Calculations on Pt5Cu3 [P4/mmm] with DFT-LDA yield a N(E) within ~0.2 eV of EF of 1.196 states/eV per atom.
Calculations on Ni3AuSn2Sb [Cm] ((001) plane strained biaxially by +2%) with DFT (PBEsol) yield a N(E) within ~0.2 eV of EF of 0.475 states/eV per atom, an energy relative to the unstrained structure of 6.813 meV atom⁻¹ and an average in-plane stress (σxx + σyy)/2 (tensile > 0) of 3.213 GPa.
With rev-vdW-DF2, we obtain for TiSnSSe3 [Cm] (ε_biax = +2% in the (100) plane, all other strains zero) a N(E) within ~0.2 eV of EF of 0.317 states/eV per atom, an energy relative to the unstrained structure of 6.467 meV atom⁻¹ and an average in-plane stress (σxx + σyy)/2 (tensile > 0) of 2.098 GPa.
Calculations on Ti5Nb [Amm2] (-1% strain applied along the [001] axis) with BLYP yield a N(E) within ~0.2 eV of EF of 1.362 states/eV per atom.
Calculations on V7Ir [I4/mmm] with DFT (PBEsol) yield a N(E) within ~0.2 eV of EF of 0.864 states/eV per atom, a G_VRH of 81.34 GPa, a VRH-averaged elastic modulus E of 218.1 GPa, an elastic stiffness coefficient c11 of 328.7 GPa, an elastic stiffness coefficient c12 of 197.8 GPa and an elastic stiffness coefficient c13 of 158.8 GPa.
Calculations on BeHgGe2As4 [I-42m] with r2SCAN meta-GGA yield a N(E) within ~0.2 eV of EF of 0.045 states/eV per atom.
With r²SCAN+rVV10, we obtain for SnMoSe4 [Cm] a N(E) within ~0.2 eV of EF of 0.410 states/eV per atom.
Calculations on LaIrAs [I41md] with HSE06 hybrid DFT (remark: doubtful: the average over energy may be far from the value at the Fermi level itself, and can even change the other way) yield a N(E) within ~0.2 eV of EF of 0.384 states/eV per atom.
Calculations on CoPt3 [Pm-3m] (-1% strain applied along the [001] axis) with LDA (VWN) yield a N(E) within ~0.2 eV of EF of 1.379 states/eV per atom, a mean magnitude of the group velocity on the Fermi surface of 3.384 10⁵ m/s, an electron spin polarization in an energy window around EF of -39.56 % and a largest local magnetic moment (spin contribution) of 1.863 Bohr magnetons. In the lab, unstrained CoPt3 (L1_2 ordered, Pm-3m) shows an ordered moment of 1.64 μB (for Co, bulk, chemically ordered, polarized neutron scattering).
Calculations on CaMgSn2Al [I-4m2] (cell parameters taken from CaMgGa2Al) with r2SCAN meta-GGA yield a N(E) within ~0.2 eV of EF of 0.373 states/eV per atom.
Calculations on V4AuAlB2 [P-6m2] (cell parameters taken from V4AuAlC2) with DFT (PBEsol) yield a N(E) within ~0.2 eV of EF of 0.439 states/eV per atom, a G_VRH of 110.0 GPa, a VRH-averaged elastic modulus E of 281.9 GPa, an elastic stiffness coefficient c11 of 344.7 GPa, an elastic stiffness coefficient c12 of 148.8 GPa and an elastic stiffness coefficient c13 of 144.2 GPa.
With r2SCAN meta-GGA, we obtain for Nb6MnMg [Pm-3] (-0.8% strain applied along the [111] axis) (remark: doubtful) a N(E) within ~0.2 eV of EF of 0.708 states/eV per atom.
With DFT (PBEsol), we obtain for CaSrZn2Sn2 [P-3m1] (on the lattice of BaSrZn2Sn2) a N(E) within ~0.2 eV of EF of 0.298 states/eV per atom.
With HSE06 hybrid DFT, we obtain for BaSrIrMg [R3m] a N(E) within ~0.2 eV of EF of 0.638 states/eV per atom.
With SCAN, we obtain for Pd2Cu3In3 [P-62m] a N(E) within ~0.2 eV of EF of 0.202 states/eV per atom.
Calculations on ordered NiS0.5Se0.5 [P-4m2] (cell parameters taken from Pt2SSe) with r2SCAN meta-GGA (remark: doubtful: the cells may be in different spin or electronic states, so their differences needn't come from the stated change) yield a N(E) within ~0.2 eV of EF of 0.670 states/eV per atom and a mean magnitude of the group velocity on the Fermi surface of 2.099 10⁵ m/s.
With r2SCAN meta-GGA, we obtain for Hf2Ti2Mn3Ir [Pmmm] ((100) plane strained biaxially by +0.8%) (remark: doubtful) a N(E) within ~0.2 eV of EF of 0.655 states/eV per atom, an electron spin polarization in an energy window around EF of -73.08 % and a largest local magnetic moment (spin contribution) of 1.170 Bohr magnetons.
With OFR2, we obtain for V6Ni3Pt [Amm2] a N(E) within ~0.2 eV of EF of 0.962 states/eV per atom.
Calculations on LaCoAl6 [P4/mmm] (cell parameters taken from LaCoGa6) with HSE06 hybrid DFT yield a N(E) within ~0.2 eV of EF of 0.320 states/eV per atom, a G_VRH of 59.88 GPa, a VRH-averaged elastic modulus E of 150.1 GPa, an elastic stiffness coefficient c11 of 181.7 GPa, an elastic stiffness coefficient c12 of 46.03 GPa and an elastic stiffness coefficient c13 of 64.84 GPa.
With rev-vdW-DF2, we obtain for PdTaNbTe6 [Cm] a N(E) within ~0.2 eV of EF of 0.285 states/eV per atom.
Calculations on Pb2FeMoO6 [P4/mmm] with TASK yield a N(E) within ~0.2 eV of EF of 0.322 states/eV per atom, an electron spin polarization in an energy window around EF of 14.37 % and a largest local magnetic moment (spin contribution) of 4.162 Bohr magnetons.
With DFT-LDA, we obtain for YPb3 [Pm-3m] (remark: doubtful) a N(E) within ~0.2 eV of EF of 0.523 states/eV per atom and a mean magnitude of the group velocity on the Fermi surface of 6.102 10⁵ m/s.
Calculations on silver iron disulfide [P63/mmc] with DFT (PBEsol) yield a N(E) within ~0.2 eV of EF of 0.936 states/eV per atom, an electron spin polarization in an energy window around EF of -90.64 % and a largest local magnetic moment (spin contribution) of 0.899 Bohr magnetons.
Calculations on Cs2WBr4I2 [I4/mmm] with vdW-DF-C09 (remark: doubtful: a missing or small moment may come from starting with too little spin, or none) yield a N(E) within ~0.2 eV of EF of 1.296 states/eV per atom.
Calculations on Lu2O [P-3m1] with WC yield a N(E) within ~0.2 eV of EF of 1.004 states/eV per atom and a mean magnitude of the group velocity on the Fermi surface of 3.047 10⁵ m/s.
With r2SCAN meta-GGA, we obtain for TiTa2Nb6 [P-31m] a N(E) within ~0.2 eV of EF of 1.350 states/eV per atom.
With rev-vdW-DF2, we obtain for Ta2HfS2Se4 [P3m1] (4 GPa) a N(E) within ~0.2 eV of EF of 0.609 states/eV per atom.
With r2SCAN meta-GGA, we obtain for MoZn5 [P-62m] a N(E) within ~0.2 eV of EF of 0.433 states/eV per atom, a G_VRH of 50.26 GPa, a VRH-averaged elastic modulus E of 132.7 GPa, an elastic stiffness coefficient c11 of 166.5 GPa, an elastic stiffness coefficient c12 of 104.3 GPa and an elastic stiffness coefficient c13 of 83.15 GPa.
With DFT-LDA, we obtain for Al5Sc3 [Cmmm] a N(E) within ~0.2 eV of EF of 0.585 states/eV per atom.
Calculations on BaCo2Si [P63/mmc] (-2.4% biaxial strain in the (0001) plane) with HSE12 yield a N(E) within ~0.2 eV of EF of 0.272 states/eV per atom, an electron spin polarization in an energy window around EF of -14.94 % and a largest local magnetic moment (spin contribution) of 1.948 Bohr magnetons.
With N12, we obtain for Hf2Ti2BiSb [I4mm] a N(E) within ~0.2 eV of EF of 0.598 states/eV per atom.
With DFT-LDA, we obtain for RuNiPtAl [F-43m] a N(E) within ~0.2 eV of EF of 1.455 states/eV per atom and a mean magnitude of the group velocity on the Fermi surface of 1.602 10⁵ m/s.